{"formula": "BaH2At", "sg": "Cm", "case": "Br substituting for At (22-fold site), 1 in 8", "xc": "OFR2", "computed max. energy gap near EF [eV]": 3.098, "computed E_gap (HOMO-LUMO) [eV]": 3.098}
{"formula": "rhombohedral Ca2BiTaO6", "sg": "R-3, no. 148", "xc": "HISS", "computed max. energy gap near EF [eV]": 3.928, "computed E_gap (HOMO-LUMO) [eV]": 3.928}